1. Sc2SeSF2 (P4mm), 1 + 1 superlattice: DFT-PBEsol electron effective mass 0.45 m_e
2. MoNi3Cu2Pd2 (Pm), 2 + 2 superlattice: PET-OMat-S (machine-learned potential) shear modulus (Hill average) 60.41 GPa, Young's modulus (Hill average) 163.1 GPa, Poisson's ratio (Hill average) 0.349, longitudinal speed of sound in a polycrystal 5.135 km/s, transverse speed of sound in a polycrystal 2.470 km/s, elastic Debye temperature 353.1 K
3. AgCuGaRuSc4 (R3m), 1/1 SL: SevenNet-0 (machine-learned potential) formation energy -0.50 eV/atom
4. Ir2SnGe (Pmma), 1 + 1 superlattice: WC density of states within about 0.4 eV of the Fermi level 0.407 states/eV per atom
5. AgHgAlGaO4 (P3m1), 1 + 1 superlattice: WC (remark: doubtful: it includes the strain energy of another functional's geometry) formation energy -1.65 eV/atom
6. V2RuPt (Pmmm), 3 + 3 superlattice: SevenNet-l3i5 (machine-learned potential) formation energy -0.35 eV/atom
7. ClErH, 2D sheet, parallel bilayer, Cl-on-H stacking: rVV10 work function 4.52 eV
8. Mo5Nb (C2/m): DFT-PBEsol calculated band gap 0.00 eV
9. ordered TiFe2Al0.5Ga0.5 (P4/mmm), 1/1 SL: DFT-r2SCAN density of states within about 0.4 eV of the Fermi level 0.793 states/eV per atom, spin polarisation near the Fermi level -65.23 %, largest spin moment on one atom 0.601 μB
10. BaCsSb (P63/mmc): vdW-DF-C09 elastic Debye temperature 174.6 K
11. Ni2S3Se3Te (P-31m), 2/2 SL: DFT-PBEsol volume 18.0 Å³/atom
12. aluminium diboride (P6/mmm): r2SCAN+rVV10 density of states within about 0.4 eV of the Fermi level 0.116 states/eV per atom